formula & space group & system & functional & remark & result & experiment \\
\hline
NaCl-type SnSb & - & (001)-plane biaxial strain: +2.4%, cell clamped out of plane & PBE+D3(BJ) & - & lowest optical phonon at the zone centre (negative if imaginary) 40.17 cm⁻¹ & - \\
ordered In$_{0.5}$Al$_{0.5}$Sb & P3m1 & cell parameters taken from InGaSb$_{2}$ & GGA-PBEsol & - & lowest optical phonon at the zone centre (negative if imaginary) 34.54 cm⁻¹ & - \\
rutile-type MgF$_{2}$ & - & +1.6% [110] uniaxial strain & GGA-PBE & - & lowest optical phonon at the zone centre (negative if imaginary) 95.23 cm⁻¹; mean electronic relative permittivity 1.968; long-wavelength refractive index (mean over directions) 1.403 & unstrained MgF2 (P42/mnm): refractive index = 1.35 (at 4300 nm, Irtran-1); unstrained MgF2 (rutile, P42/mnm): electronic permittivity = 1.9 \\
zinc-blende HgTe & - & +1.6% [001] uniaxial strain & revPBE+D3(BJ) & - & lowest optical phonon at the zone centre (negative if imaginary) 113.9 cm⁻¹ & - \\
La$_{2}$NP & R$\bar{3}$m & - & PET-MAD-S 1.6 (machine-learned potential) & - & lowest optical phonon at the zone centre (negative if imaginary) 83.50 cm⁻¹ & - \\
β-InSe & P6$_{3}$/mmc & - & PBEsol+D3(BJ) & - & lowest optical phonon at the zone centre (negative if imaginary) 22.75 cm⁻¹ & - \\
GaAl$_{2}$As$_{3}$ & P3m1 & - & GFN1-xTB (tight binding) & - & lowest optical phonon at the zone centre (negative if imaginary) 42.93 cm⁻¹ & - \\
NiRu$_{2}$ & I4/mmm & - & GGA-PBEsol & - & lowest optical phonon at the zone centre (negative if imaginary) 178.6 cm⁻¹ & - \\
Sr$_{2}$CaHf$_{3}$O$_{9}$ & P4/mmm & - & SevenNet-l3i5 (machine-learned potential) & - & lowest optical phonon at the zone centre (negative if imaginary) -127.3 cm⁻¹ & - \\
ThRh$_{2}$ & P6$_{3}$/mmc & 6 GPa & GGA-PBEsol & - & lowest optical phonon at the zone centre (negative if imaginary) 68.06 cm⁻¹ & - \\
ordered Sn$_{0.2}$Si$_{0.8}$C & P3m1 & - & GFN1-xTB (tight binding) & - & lowest optical phonon at the zone centre (negative if imaginary) 88.58 cm⁻¹ & - \\
WNb$_{3}$ & P4/mmm & - & PET-OMat-S (machine-learned potential) & - & lowest optical phonon at the zone centre (negative if imaginary) 134.3 cm⁻¹ & - \\
Au3TaSe3S & R3m & - & GGA-PBE & - & lowest optical phonon at the zone centre (negative if imaginary) 26.90 cm⁻¹ & - \\
Ta2O5 & Cmmm & -2% biaxial strain in the (100) plane & GGA-PBE & - & lowest optical phonon at the zone centre (negative if imaginary) -124.6 cm⁻¹; mean electronic relative permittivity 5.354; long-wavelength refractive index (mean over directions) 2.314 & unstrained Ta2O5 (phase not stated): electronic permittivity = 4.84 (from refractive index squared), refractive index = 2.28 (at 400 nm) \\
Mg$_{3}$Zn$_{2}$CdS$_{3}$Se$_{3}$ & P31m & -1.2% [0001] uniaxial strain & GGA-PBEsol & - & lowest optical phonon at the zone centre (negative if imaginary) 60.41 cm⁻¹; mean electronic relative permittivity 5.590; long-wavelength refractive index (mean over directions) 2.364 & - \\
PtRh$_{3}$CuAl$_{3}$ & P4mm & - & PET-OMat-S (machine-learned potential) & - & lowest optical phonon at the zone centre (negative if imaginary) 77.72 cm⁻¹ & - \\
ordered Ge$_{0.5}$Sn$_{0.5}$O$_{2}$ & P2$_{1}$/c & +0.8% (001) biaxial strain & PET-MAD-S 1.6 (machine-learned potential) & - & lowest optical phonon at the zone centre (negative if imaginary) 139.8 cm⁻¹ & - \\
CuPt-ordered InP$_{0.5}$As$_{0.5}$ & - & - & PET-OMat-S+D3(BJ) (machine-learned potential) & - & lowest optical phonon at the zone centre (negative if imaginary) 43.40 cm⁻¹ & - \\
ordered Ge$_{0.5}$Si$_{0.5}$O$_{2}$ & P6$_{3}$ & - & MACE-MPA-0 (machine-learned potential) & - & lowest optical phonon at the zone centre (negative if imaginary) -55.70 cm⁻¹ & - \\
MoSSe & P-6m2 & - & GFN1-xTB (tight binding) & doubtful: it relaxed to a cell whose proportions differ from the given one's by over 8% & lowest optical phonon at the zone centre (negative if imaginary) 19.17 cm⁻¹ & - \\
HfS2 & - & sheet & PET-OMAD-S (machine-learned potential) & - & lowest optical phonon at the zone centre (negative if imaginary) 137.2 cm⁻¹ & - \\
zinc-blende Si$_{0.5}$Ge$_{0.5}$ & - & +2% [111] uniaxial strain & GGA-PBEsol & - & lowest optical phonon at the zone centre (negative if imaginary) 398.4 cm⁻¹ & - \\
CrMnAs$_{2}$ & Pmc2$_{1}$ & - & MACE-MPA-0 (machine-learned potential) & - & lowest optical phonon at the zone centre (negative if imaginary) 114.4 cm⁻¹ & - \\
Cs$_{2}$LiBiCl$_{6}$ & P4/mmm & - & GGA-PBEsol & doubtful & lowest optical phonon at the zone centre (negative if imaginary) -41.50 cm⁻¹ & - \\
rock-salt ZrN & Fm-3m & -1.6% uniaxial strain along [110] & SevenNet-l3i5 (machine-learned potential) & - & lowest optical phonon at the zone centre (negative if imaginary) 452.5 cm⁻¹ & - \\
CuNi$_{3}$ & Pm$\bar{3}$m & 8 GPa & LDA & - & lowest optical phonon at the zone centre (negative if imaginary) 228.0 cm⁻¹ & - \\
LuAl$_{3}$O$_{6}$ & R$\bar{3}$ & - & SevenNet-l3i5+D3(BJ) (machine-learned potential) & - & lowest optical phonon at the zone centre (negative if imaginary) 109.5 cm⁻¹ & - \\
In$_{2}$GaP$_{3}$ & I$\bar{4}$m2 & - & GGA-PBE & - & lowest optical phonon at the zone centre (negative if imaginary) 63.98 cm⁻¹ & - \\
W2Si3C5 & R3m & - & PET-OMAD-S (machine-learned potential) & - & lowest optical phonon at the zone centre (negative if imaginary) 62.88 cm⁻¹ & - \\
HfZr$_{6}$VN$_{8}$ & P2/m & - & PET-OMat-S (machine-learned potential) & - & lowest optical phonon at the zone centre (negative if imaginary) 65.34 cm⁻¹ & - \\
L12 Fe$_{3}$Ga & Pm$\bar{3}$m & -2.4% [001] uniaxial strain & WC & - & lowest optical phonon at the zone centre (negative if imaginary) 189.8 cm⁻¹ & - \\
B$_{2}$NP & R3m & +1.6% (11$\bar{2}$0) biaxial strain & GGA-PBEsol & - & lowest optical phonon at the zone centre (negative if imaginary) 292.7 cm⁻¹ & - \\